Calculated properties

Within r2SCAN, Co substituting for Sc at the Σ3 (112)[1-10] symmetric tilt grain boundary in L12 Al3Sc (substituting for Sc 2.9 Å from the boundary plane, one solute atom per 1.64 nm²) (remark: not checked against measurements) is found to have an E_seg vs. substitutional solute in bulk Al₃Sc (E_seg < 0: segregation favored) of -0.61 eV.